Computed values

With LAK on r2SCAN geometries, we obtain for an O atom (bonded to 1 In, 1 Ga and 1 Zn; 2.72 Å from the defect) at an O vacancy holding one H (charge -1; as H on metal; the missing O was bonded to 1 In, 2 Ga and 1 Zn; nearest metals Ga at 1.8 Å, Ga at 2.1 Å, In at 2.3 Å, Zn at 2.4 Å and In at 3.7 Å) in amorphous InGaZnO4 (a-InGaZnO4) (remark: such values missed their lab check; a learned potential made the glass; metals trap two of the electrons, and in HSE06 such forms are almost never as stable as charge +1) an oxygen-17 quadrupolar coupling C_Q of 3.60 MHz.
With DFT-r2SCAN, we obtain for a nearest-neighbor Zr_Si–Vac_O pair in α-quartz SiO2 (P3221) (charge +2) (remark: such values missed their lab check; an unsure alignment) an initial-state O 1s core-level binding energy shift relative to the pristine crystal for an atom 3.1 Å from the defect center of 1.76 eV, an initial-state Si 2p core-level binding energy shift relative to the pristine crystal for an atom 3.5 Å from the defect center of 1.25 eV, an initial-state Si 2p core-level binding energy shift relative to the pristine crystal for an atom 3.9 Å from the defect center of 1.29 eV, an initial-state Si 2p core-level binding energy shift relative to the pristine crystal for an atom 4.3 Å from the defect center of 1.35 eV, an initial-state O 1s core-level binding energy shift relative to the pristine crystal for an atom 4.6 Å from the defect center of 2.22 eV and an initial-state Si 2p core-level binding energy shift relative to the pristine crystal for an atom 4.6 Å from the defect center of 1.23 eV.